Q: What does PBE give for Al2 Mo1 [#141] (at 4 GPa)?
A: The (V − V_0)/V_0 is -2.589 %.

Q: What does PET-OMat-S (machine-learned potential) give for Cu1 O1 [#131]?
A: The lowest optical phonon frequency at Γ (imaginary shown as negative) is 165.6 1/cm.